When BaRuRhP2 in I-4m2, tetragonal is calculated with DFT-r2SCAN, the incompressibility is 100 GPa.
When Ba2HfIrO6 in Fm-3m, cubic is calculated with DFT-r2SCAN, the incompressibility is 183 GPa.
We ran DFT-r2SCAN on CrPd4Cu in P4/mmm, tetragonal and found that its incompressibility is 170 GPa.
When BaZn2Si2O7 in Cmcm, orthorhombic is calculated with DFT-r2SCAN, the incompressibility is 97 GPa.
When Cu5Zn2Ga in I4/mmm, tetragonal is calculated with DFT-r2SCAN, the incompressibility is 141 GPa.
We ran DFT-r2SCAN on MnPd2Pt5 in I4/mmm, tetragonal and found that its incompressibility is 224 GPa.
When WMoSe3S in P3m1 is calculated with r2SCAN+rVV10, the incompressibility is 53 GPa.
We ran DFT-r2SCAN on Ca2AuGa3 in Cm, monoclinic and found that its incompressibility is 63 GPa.
We ran DFT-r2SCAN on BaCuSi2O6 in I4/mmm and found that its incompressibility is 86 GPa.
When cubic perovskite sodium magnesium fluoride is calculated with DFT-r2SCAN, the incompressibility is 79 GPa. In the lab, NaMgF3 (orthorhombic perovskite, Pnma) shows a bulk modulus of 75.7 GPa (298 K, adiabatic, isotropic average).
We ran r2SCAN+U on CaMn4Si5O15 in P-1, triclinic and found that its incompressibility is 108 GPa.
We ran DFT-r2SCAN on BaLaSi2 in Cmcm, orthorhombic and found that its incompressibility is 44 GPa.
We ran DFT-r2SCAN on UBe13 in Fm-3c and found that its incompressibility is 115 GPa. Experimentally, it has a bulk modulus of 108 GPa (298 K, diamond-anvil X-ray diffraction).
We ran DFT-r2SCAN on NiCuZn2 in P4/mmm, tetragonal and found that its incompressibility is 149 GPa.
We ran DFT-r2SCAN on IrAsSe in Pca21, orthorhombic and found that its incompressibility is 166 GPa.
We ran r2SCAN+rVV10 on ordered Rb0.5K0.5FeS2 in C2, monoclinic and found that its incompressibility is 23 GPa.
We ran DFT-r2SCAN on ordered Mg0.25Zn0.75Rh in R-3m, rhombohedral and found that its incompressibility is 175 GPa.
When Eu4OI6 in P63mc, hexagonal is calculated with r2SCAN+rVV10, the incompressibility is 31 GPa.
When ErZrSb in I4/mmm, tetragonal is calculated with DFT-r2SCAN, the incompressibility is 84 GPa.
When Gd2MoO3(SeO3)3 in P-1, triclinic is calculated with DFT-r2SCAN, the incompressibility is 78 GPa.
When In(SH)S in Pmn21 is calculated with DFT-r2SCAN, the incompressibility is 53 GPa.
When Ca2MnWN4 in Pmn21, orthorhombic is calculated with DFT-r2SCAN, the incompressibility is 101 GPa.
We ran DFT-r2SCAN on SrY2F8 in P4/mmm, tetragonal and found that its incompressibility is 72 GPa.
We ran DFT-r2SCAN on Sc6ON5 in C2/m, monoclinic and found that its incompressibility is 210 GPa.